Simulation summary

* carborundum [P63/mmc]: DFT (PBE) density of states N(E) averaged over approximately E_F ± 0.2 eV 0.122 states/eV per atom, E − E_WZ 781.2 meV per atom
* Mn2CoFe [P4/mmm]: DFT (LDA) density of states N(E) averaged over approximately E_F ± 0.2 eV 1.127 states/eV per atom, average electron speed at the Fermi level 2.203 10⁵ m/s, near-E_F spin polarization 51.65 %, largest local spin magnetic moment μ_spin 1.899 Bohr magnetons
* GeSb2SeTe3 [R3m], uniaxial ε_[0001] = +2.4%, ε_⊥ = 0: DFT (PBEsol) (remark: doubtful) density of states N(E) averaged over approximately E_F ± 0.2 eV 0.205 states/eV per atom
* B1-molybdenum mononitride: DFT (LDA) density of states N(E) averaged over approximately E_F ± 0.2 eV 0.829 states/eV per atom, average electron speed at the Fermi level 6.233 10⁵ m/s